Relaxed structures from a DFT study of Zr on Hf's site at the coherent twin boundary through the cations on (111) in HfN (Fm-3m)

They can include metastable forms and reference structures, such as a clean host or a free molecule. Learned potentials proposed many of the starting structures, and made any amorphous part.

A guest at one site (Hf125N126Zr), relaxed in r2SCAN:
252
Lattice="9.6 0 0 -4.8 8.3139 0 0 0 36.7369" pbc="T T T"
Zr 1.6 0.924 1.245
Hf 4.785 0.924 1.248
Hf 8.015 0.924 1.248
Hf 0.007 3.682 1.248
Hf 3.193 3.682 1.248
Hf -1.608 6.479 1.248
Hf 1.6 6.466 1.244
Hf 4.808 6.479 1.248
Hf 6.4 3.695 1.258
N 6.4 1.84 2.537
N -1.593 4.623 2.537
N 1.6 4.625 2.546
N 4.793 4.623 2.537
N 0.006 7.387 2.546
N 3.194 7.387 2.546
N -0.029 1.864 2.575
N 3.229 1.864 2.575
N -3.2 7.356 2.575
Hf 0.001 0.001 3.839
Hf 3.199 0.001 3.839
Hf 1.6 2.77 3.839
Hf 6.4 0.007 3.854
Hf 4.814 2.779 3.86
Hf 7.986 2.779 3.86
Hf -0.006 5.539 3.854
Hf 3.206 5.539 3.854
Hf 6.4 5.526 3.86
N 1.6 0.924 5.182
N 4.791 0.919 5.182
N 8.009 0.919 5.182
N 0.009 3.689 5.182
N 3.191 3.689 5.182
N 6.4 3.695 5.196
N -1.601 6.477 5.182
N 1.6 6.466 5.177
N 4.801 6.477 5.182
Hf -0.004 1.85 6.478
Hf 3.204 1.85 6.478
Hf 6.4 1.851 6.471
Hf -1.603 4.617 6.471
Hf 1.6 4.623 6.48
Hf 4.803 4.617 6.471
Hf -3.2 7.385 6.478
Hf 0.004 7.388 6.48
Hf 3.196 7.388 6.48
N 0 0 7.732
N 3.2 0 7.732
N 6.4 0.002 7.735
N -1.601 2.772 7.738
N 1.6 2.771 7.732
N 4.801 2.772 7.738
N -3.2 5.541 7.738
N -0.002 5.542 7.735
N 3.202 5.542 7.735
Hf 1.6 0.924 9.125
Hf 4.8 0.924 9.125
Hf 8 0.924 9.125
Hf 0 3.695 9.125
Hf 3.2 3.695 9.125
Hf 6.4 3.695 9.126
Hf -1.6 6.467 9.125
Hf 1.6 6.466 9.125
Hf 4.8 6.467 9.125
N 3.201 0 10.514
N 9.599 0 10.514
N -1.599 2.771 10.516
N 1.6 2.772 10.514
N 4.799 2.771 10.516
N -3.2 5.543 10.516
N 0.001 5.543 10.515
N 3.199 5.543 10.515
N 1.6 8.313 10.515
Hf 0 1.847 11.775
Hf 3.2 1.847 11.775
Hf 6.4 1.847 11.774
Hf -1.6 4.619 11.774
Hf 1.6 4.619 11.777
Hf 4.8 4.619 11.774
Hf -3.2 7.39 11.775
Hf 0 7.39 11.777
Hf 3.2 7.39 11.777
N 1.6 0.924 13.066
N 4.801 0.925 13.067
N 7.999 0.925 13.067
N -0.001 3.695 13.067
N 3.201 3.695 13.067
N 6.4 3.695 13.067
N -1.6 6.465 13.067
N 1.6 6.466 13.067
N 4.8 6.465 13.067
Hf 0 0 14.397
Hf 3.2 0 14.397
Hf 6.4 -0.001 14.398
Hf -1.599 2.771 14.398
Hf 1.6 2.771 14.397
Hf 4.799 2.771 14.398
Hf -3.2 5.543 14.398
Hf 0.001 5.543 14.398
Hf 3.199 5.543 14.398
N 0.001 1.847 15.703
N 3.199 1.847 15.703
N 6.4 1.848 15.701
N -1.6 4.619 15.701
N 1.6 4.618 15.703
N 4.8 4.619 15.701
N -3.2 7.391 15.703
N -0.001 7.391 15.703
N 3.201 7.391 15.703
Hf 1.6 0.924 16.998
Hf 4.801 0.924 16.998
Hf 7.999 0.924 16.998
Hf -0.001 3.696 16.998
Hf 3.201 3.696 16.998
Hf 6.4 3.695 16.997
Hf -1.6 6.465 16.998
Hf 1.6 6.466 16.997
Hf 4.8 6.465 16.998
N 0 0 18.306
N 3.2 0 18.306
N 6.4 -0.001 18.308
N -1.6 2.771 18.308
N 1.6 2.771 18.306
N 4.8 2.771 18.308
N -3.2 5.543 18.308
N 0.001 5.543 18.308
N 3.199 5.543 18.308
Hf 0.001 1.847 19.617
Hf 3.199 1.847 19.617
Hf 6.4 1.848 19.617
Hf -1.6 4.619 19.617
Hf 1.6 4.618 19.617
Hf 4.8 4.619 19.617
Hf -3.2 7.391 19.617
Hf -0.001 7.391 19.617
Hf 3.201 7.391 19.617
N 1.6 0.924 20.914
N 4.801 0.924 20.913
N 7.999 0.924 20.913
N -0.001 3.695 20.913
N 3.201 3.695 20.913
N 6.4 3.695 20.913
N -1.6 6.466 20.913
N 1.6 6.466 20.911
N 4.8 6.466 20.913
Hf -0.001 0 22.217
Hf 3.201 0 22.217
Hf -1.6 2.771 22.218
Hf 1.6 2.772 22.217
Hf 4.8 2.771 22.218
Hf -3.2 5.543 22.218
Hf 0.001 5.543 22.219
Hf 3.199 5.543 22.219
Hf 1.6 8.312 22.219
N 0 1.847 23.548
N 3.2 1.847 23.548
N 6.4 1.849 23.548
N -1.601 4.618 23.548
N 1.6 4.618 23.549
N 4.801 4.618 23.548
N -3.2 7.391 23.548
N -0.001 7.391 23.549
N 3.201 7.391 23.549
Hf 1.6 0.924 24.839
Hf 4.8 0.924 24.84
Hf 8 0.924 24.84
Hf 0 3.695 24.84
Hf 3.2 3.695 24.84
Hf 6.4 3.695 24.842
Hf -1.6 6.466 24.84
Hf 1.6 6.466 24.839
Hf 4.8 6.466 24.84
N 0 0 26.1
N 3.2 0 26.1
N 6.4 0 26.1
N -1.599 2.771 26.099
N 1.6 2.771 26.1
N 4.799 2.771 26.099
N -3.2 5.543 26.099
N 0 5.543 26.1
N 3.2 5.543 26.1
Hf 0 1.848 27.49
Hf 3.2 1.848 27.49
Hf 6.4 1.848 27.49
Hf -1.6 4.619 27.49
Hf 1.6 4.619 27.49
Hf 4.8 4.619 27.49
Hf -3.2 7.39 27.49
Hf 0 7.39 27.49
Hf 3.2 7.39 27.49
N 3.201 -0.001 28.88
N 6.4 0.001 28.881
N 9.599 -0.001 28.88
N 1.6 2.773 28.88
N 4.802 2.772 28.878
N 7.998 2.772 28.878
N -0.001 5.542 28.881
N 3.201 5.542 28.881
N 6.4 5.541 28.878
Hf 1.6 0.924 30.135
Hf 4.799 0.927 30.139
Hf 8.001 0.927 30.139
Hf -0.003 3.693 30.139
Hf 3.203 3.693 30.139
Hf 6.4 3.695 30.147
Hf -1.603 6.465 30.139
Hf 1.6 6.466 30.135
Hf 4.803 6.465 30.139
N 0.002 1.846 31.434
N 3.198 1.846 31.434
N 6.4 1.841 31.43
N -1.594 4.622 31.43
N 1.6 4.622 31.43
N 4.794 4.622 31.43
N -3.2 7.392 31.434
N 0.002 7.389 31.43
N 3.198 7.389 31.43
Hf 3.201 -0.001 32.762
Hf 6.4 0.003 32.763
Hf 9.599 -0.001 32.762
Hf 1.6 2.772 32.762
Hf 4.807 2.775 32.761
Hf 7.993 2.775 32.761
Hf -0.003 5.541 32.763
Hf 3.203 5.541 32.763
Hf 6.4 5.534 32.761
N 1.6 0.924 34.066
N 4.794 0.926 34.068
N 8.006 0.926 34.068
N 0.001 3.689 34.068
N 3.199 3.689 34.068
N 6.4 3.695 34.077
N -1.605 6.47 34.068
N 1.6 6.466 34.054
N 4.805 6.47 34.068
Hf 0.005 1.845 35.375
Hf 3.195 1.845 35.375
Hf 6.4 1.843 35.36
Hf -1.596 4.621 35.36
Hf 1.6 4.628 35.356
Hf 4.796 4.621 35.36
Hf -3.2 7.395 35.375
Hf 0.008 7.386 35.356
Hf 3.192 7.386 35.356
N 1.6 2.807 36.65
N -1.569 8.296 36.65
N 4.769 8.296 36.65
N 6.4 0.005 36.68
N 4.806 2.775 36.674
N 7.994 2.775 36.674
N -0.004 5.54 36.68
N 3.204 5.54 36.68
N 6.4 5.535 36.674
